{"formula": "As1 O5 Ta1", "sg": "C2/c", "xc": "DFT (PBEsol)", "volume per atom [Å³/atom]": 13.8}
{"formula": "CaF2-type nickel disilicide", "case": "(1 1 1)-oriented surface, film thickness 9.4 Å", "xc": "r2SCAN meta-GGA", "remark": "doubtful: it includes the strain energy of another functional's geometry", "surface energy [J m⁻²]": 1.14}
{"formula": "ordered Al0.5Ga0.5H3", "sg": "Imma", "xc": "PET-OMat-S (machine-learned potential)", "volume per atom [Å³/atom]": 12.2}
{"formula": "lithium zinc cadmium phosphide Li2ZnCdP2", "sg": "P-4m2", "xc": "DFT-LDA", "formation energy referenced to the F-43m phases of LiZnP and LiCdP [meV per atom]": 9.283}
{"formula": "Ba1 Hf1 O6 Sr1 Ti1", "sg": "Pmmm", "xc": "DFT (PBE)", "remark": "doubtful", "hole effective mass (harmonic mean over directions) [m₀]": 1.384}
{"formula": "cesium telluride Cs2Te3", "sg": "Cmc2_1", "xc": "PW91", "hole effective mass (harmonic mean over directions) [m₀]": 1.029}
{"formula": "cubic tripotassium antimonide", "sg": "Fm-3m", "case": "(1 1 0)-oriented surface, film thickness 8.9 Å", "measured": "K3Sb (cubic, Fm-3m): electron affinity 0.9 eV (p-type)", "xc": "DFT (PBE)", "E_vac − E_CBM [eV]": 2.70}
{"formula": "B33 ZrNi", "sg": "Cmcm", "case": "(0 1 0)-oriented surface, film thickness 15.0 Å", "xc": "DFT (PBE)", "E_vac − E_F [eV]": 3.61}
{"formula": "rock-salt gadolinium monosulfide", "case": "(1 1 0)-oriented surface, film thickness 7.8 Å", "xc": "DFT (PBEsol)", "remark": "not the ground state; doubtful", "density of states within about 0.2 eV of the Fermi energy [states/eV per atom]": 1.022, "near-E_F spin polarization [%]": -50.83}
{"formula": "Ga1 In1 P1 Sb1", "sg": "P3m1", "case": "(11-20)-oriented surface, film thickness 8.4 Å", "xc": "DFT (PBEsol)", "ionization potential [eV]": 4.86}
{"formula": "magnesium tin arsenide MgSnAs2", "sg": "R3m", "case": "(11-20)-oriented surface, film thickness 8.7 Å", "xc": "vdW-DF-cx", "remark": "doubtful: it includes the strain energy of another functional's geometry", "surface energy [J m⁻²]": 0.62}
{"formula": "PbSb2O6-type strontium metaantimonate", "case": "V_Sb[0], supercell size: 27 atoms, reference: pure elements", "xc": "DFT (PBE)", "remark": "doubtful: it includes the strain energy of another functional's geometry", "formation enthalpy [eV]": 12.68}
{"formula": "ordered In0.5Al0.5N", "sg": "P3m1", "xc": "r2SCAN meta-GGA", "direction-averaged optical dielectric constant": 5.612, "mean long-wavelength refractive index": 2.369}
{"formula": "IrCo2NiAl4 intermetallic", "sg": "Pmm2", "case": "V_Al[0] (next to 2 Co, 4 Ir and 2 Ni), 32-atom supercell", "xc": "r2SCAN meta-GGA", "density of states within about 0.4 eV of the Fermi energy [states/eV per atom]": 0.354, "near-E_F spin polarization [%]": 27.50, "total spin moment per cell [Bohr magnetons]": 4.237, "maximum site-projected spin moment [Bohr magnetons]": 0.715}
{"formula": "ThAl3", "sg": "P63/mmc", "case": "neutral Al vacancy, 24-atom cell", "xc": "r²SCAN+SOC", "density of states within about 0.4 eV of the Fermi energy [states/eV per atom]": 0.413}
{"formula": "B1 chromium mononitride", "case": "(1 1 0)-oriented surface, film thickness 8.6 Å", "xc": "DFT (PBEsol)", "remark": "not the ground state; doubtful: the cells may be in different spin or electronic states, so their differences needn't come from the stated change", "E_vac − E_F [eV]": 4.74}